DFT results

bare TiN(100), reaction C2H5S2* → C2H4 + HS* + S* at a full inhibitor layer of 1,2-ethanedithiol (bound by ethanedithiol → C2H5S2* + ½ H2; 3.4 per nm²), 1.78 nm² cell | transition-state theory on r²SCAN+rVV10 (remark: this method missed its lab check on layers' densities and losses; a structure isn't fully relaxed; faster ways of decomposing weren't searched; other bonds change too; the product can fall back, so it assumes a further step that takes 1 s; the products may lie far above their lowest places; the reference surface relaxed to a lower form; with estimated vibrations) | log10 of the net rate per site in s⁻¹, ignoring competing reactions (150 °C): -5.1 | log10 of the net rate per site in s⁻¹, ignoring competing reactions (250 °C): -2.0 | log10 of the net rate per site in s⁻¹, ignoring competing reactions (350 °C): -1.4 | log10 of the net rate per site in s⁻¹, ignoring competing reactions (450 °C): -1.0
a-Al2O3 with a surface OH coverage of 7.2 per nm², reaction C10H23Si* + H2 → C10H24Si + H* at a full inhibitor layer of (dimethylamino)dimethyl(octyl)silane (bound by SiMe2(nOct)(NMe2) + H* → SiC10H23* + C2H7N; 2.7 per nm²), supercell area 1.11 nm², p_gas = 10 Pa | transition-state theory on rev-vdW-DF2//r²SCAN+rVV10 (remark: r2SCAN+rVV10 missed its lab check on layers' densities and losses; a lower path may exist; crowded by its periodic images; includes a surface proton's move; one patch of a glass that a learned potential made; other bonds change too; the slab has a lower form; with estimated vibrations) | log10 of the rate constant of the reaction from the adsorbed state in s⁻¹ (250 °C): -10.7
bare tungsten(110), tetrakis(dimethylamido)hafnium adsorbed on a full inhibitor layer of 1-hexene (bound by BuCHCH2 → C6H11* + ½ H2; 3.4 per nm²), supercell area 1.48 nm², p_gas = 10 Pa | transition-state theory on optB88-vdW//r²SCAN+rVV10 (remark: not checked against measurements; with estimated vibrations) | log10 of the equilibrium fractional coverage by the intact molecule, ignoring reactions (250 °C): -5.1
a-WO3:OH (4.1 nm⁻², W native-oxide model) after MoO2Br2 chemisorption, O-H* + MoO2Br2 → O-MoO2Br* + HBr, H2 adsorbed, lateral cell area: 1.46 nm² | HSE06-D3(BJ)//r²SCAN+rVV10 (remark: not checked against measurements; one patch of a glass that a learned potential made) | molecular adsorption energy (negative if bound): -0.15 eV
bare copper(111), bis(ethylcyclopentadienyl)ruthenium adsorbed on a full inhibitor layer of butyltrihydroxysilane (bound by Si(nBu)(OH)3 → SiC4H11O3* + ½ H2; 5.4 per nm²), less one molecule per cell,, supercell area 1.48 nm², p_gas = 10 Pa | transition-state theory on rev-vdW-DF2//r²SCAN+rVV10 (remark: not checked against measurements; the reference layer relaxed to a lower form; with estimated vibrations) | log10 of the equilibrium fractional coverage by the intact molecule, ignoring reactions (250 °C): -10.6
Si0.5Ge0.5(100), with OH on each dimer's Si and H on its Ge, on alternate sides of the row, reaction Ge-H* + MoOCl4 → Ge-MoOCl3* + HCl, 1.22 nm² cell, gas at 10 Pa | transition-state theory on HSE06-D3(BJ)//r²SCAN+rVV10 (remark: r2SCAN+rVV10 missed its lab check on sticking probabilities; an electron probably moves on adsorption; one random arrangement of the alloy; with estimated vibrations) | log10 of the net rate per site in s⁻¹, ignoring competing reactions (150 °C): 1.3 | log10 of the net rate per site in s⁻¹, ignoring competing reactions (250 °C): 3.3 | log10 of the net rate per site in s⁻¹, ignoring competing reactions (350 °C): 4.0 | log10 of the net rate per site in s⁻¹, ignoring competing reactions (450 °C): 4.1
bare ruthenium(0001), reaction imidazole → N2C3H3* + H* (by N-H scission), supercell area 1.01 nm², p_gas = 10 Pa | transition-state theory on r²SCAN+rVV10 (remark: this method missed its lab check on sticking probabilities; assumes that the H is carried off; with estimated vibrations) | log10 of the net rate per site in s⁻¹, ignoring competing reactions (150 °C): 4.5 | log10 of the net rate per site in s⁻¹, ignoring competing reactions (250 °C): 4.4 | log10 of the net rate per site in s⁻¹, ignoring competing reactions (350 °C): 4.4 | log10 of the net rate per site in s⁻¹, ignoring competing reactions (450 °C): 4.4
adsorbate-free (111) surface of CoSi2 whose outermost trilayer is Si-Co-Si, reaction [C5H14NSi]* + Ru(tmm)(CO)3 → [C5H14NSi]Ru(tmm)(CO)2* + CO (Ru(tmm)(CO)3 = tricarbonyl(trimethylenemethane)ruthenium) at a full inhibitor layer of (dimethylamino)trimethylsilane (bound by SiMe3(NMe2) → SiC5H14N* + H*; 2.7 per nm²), less one molecule per cell,, lateral cell area: 1.10 nm² | rev-vdW-DF2//r²SCAN+rVV10 (remark: not checked against measurements; from a constrained structure, not a true saddle) | transition-state energy (relative to the separated reactants): 2.25 eV | activation barrier (from the adsorbed state): 2.90 eV
Mo(110), with half a layer of O in threefold hollows (2×1), reaction C4H9S* → C4H9* + S* at a full inhibitor layer of butanethiol (bound by BuSH → C4H9S* + ½ H2; 5.0 per nm²), 1.82 nm² cell | r²SCAN+rVV10 (remark: this method missed its lab check on layers' densities and losses; the products may lie far above their lowest places) | reaction energy (to the adsorbed products): 0.31 eV
a-SiO2 with a surface OH coverage of 4.1 per nm², reaction O-[C3H9Si]* + Al(iBu)3 → O-Al(iBu)2* + [C3H9Si]iBu (Al(iBu)3 = triisobutylaluminium) at a full inhibitor layer of (dimethylamino)trimethylsilane (bound by SiMe3(NMe2) + H* → SiC3H9* + C2H7N; 2.8 per nm²), supercell area 1.45 nm², p_gas = 10 Pa | transition-state theory on rev-vdW-DF2//r²SCAN+rVV10 (remark: not checked against measurements; from a constrained structure, not a true saddle; one patch of a glass that a learned potential made; the slab has a lower form; with estimated vibrations) | log10 of the net rate per site in s⁻¹, ignoring competing reactions (150 °C): -24.6 | log10 of the net rate per site in s⁻¹, ignoring competing reactions (250 °C): -20.7 | log10 of the net rate per site in s⁻¹, ignoring competing reactions (350 °C): -17.9
amorphous Ta2O5 with 4.7 OH per nm², carrying the product of Ru(chd)(CO)3 → Ru(chd)(CO)2* + CO, reaction Ru(chd)(CO)2* + H2 → Ru(chd)(CO)2(H2) (which leaves the surface), 1.27 nm² cell | ωB97M-V//r²SCAN+rVV10 (remark: not checked against measurements; one patch of a glass that a learned potential made; the precursor's own reaction is doubtful; the slab has a lower form) | reaction energy (from the separated reactants to the adsorbed products): -0.30 eV | reaction energy (from the separated reactants to the separated products): 0.70 eV | desorption energy of the gaseous product: 1.00 eV
a-HfO2 with a surface OH coverage of 6.7 per nm², ZrCl4 adsorbed on a full inhibitor layer of butanethiol (bound by BuSH + OH* → C4H9S* + H2O; 3.3 per nm²), supercell area 1.19 nm², p_gas = 10 Pa | transition-state theory on optB88-vdW//r²SCAN+rVV10 (remark: not checked against measurements; one patch of a glass that a learned potential made; with estimated vibrations) | log10 of the equilibrium fractional coverage by the intact molecule, ignoring reactions (250 °C): -0.2
hydroxylated monoclinic ZrO2(-111), with 4.5 bridging OH per nm², reaction O-H* + Ru(cymene)(chd) → O-Ru(cymene)(chd·H)* (Ru(cymene)(chd) = (1,3-cyclohexadiene)(p-cymene)ruthenium), 1.33 nm² cell | rev-vdW-DF2//r²SCAN+rVV10 (remark: not checked against measurements) | reaction energy (from the separated reactants to the adsorbed products): 0.02 eV
a-TiO2/O-MoO2(acac)* with 4.1 OH nm⁻², formed via O-H* + MoO2(acac)2 → O-MoO2(acac)* + Hacac, reaction MoO2(acac)* + H2 → MoHO(OH)(acac)*, lateral cell area: 1.46 nm² | r²SCAN+rVV10 (remark: one patch of a glass that a learned potential made; the precursor's own reaction is doubtful) | Bader charge of the reacting Mo atom at the transition state: 2.70 e | Bader charge of the reacting O atom at the transition state: -1.07 e
bare Co(0001), reaction MoCl5 → MoCl5* (between the inhibitors) at a full inhibitor layer of butanal (bound by butanal → C4H7O* + ½ H2; 6.1 per nm²), less one molecule per cell,, 1.47 nm² cell | r²SCAN+rVV10 (remark: not checked against measurements; the inhibitors move aside, over an unknown barrier; the reference layer relaxed to a lower form; the top may be a constrained point on the way into the layer) | transition-state energy (relative to the separated reactants): -0.90 eV
bare tetragonal W2N(001) (β-Mo2N structure type), reaction Ru(EtCp)2 → C14H17Ru* + H* (by C-H scission, with the H going to the surface's N; Ru(EtCp)2 = bis(ethylcyclopentadienyl)ruthenium), lateral cell area: 1.46 nm² | r²SCAN+rVV10 (remark: crowded by its periodic images; the slab has a lower form) | H-N distance at the transition state (a bond that the reaction forms): 1.16 Å | C-H distance at the transition state (a bond that the reaction breaks): 1.66 Å | lower bound on the transition state's imaginary frequency: 664 cm-1